indium(III) antimonide-I (P = 2 GPa) was studied in DFT-HSE06, where its theoretical minimum direct energy gap equals 0.574 eV. In the lab, InSb (zincblende, F-43m) at ambient pressure shows a band gap of 0.18 eV (298 K).